Calculated properties

| Crystal | Symmetry | System | Functional | Cell length a [angstrom] | Cell parameter along the c axis [angstrom] | Density ρ [g/cm^3] | Average nearest-neighbor distance [angstrom] | Shortest Mo nearest-neighbour distance [angstrom] | Longest Mo bond length in the first coordination shell [angstrom] |
|---|---|---|---|---|---|---|---|---|---|
| Mo3 Se2 Te6 W1 | P3m1 | +4.5% isotropic strain within the (0001) plane | rev-vdW-DF2 | 3.633 | 26.94 | 7.524 | 2.706 | 2.607 | 2.762 |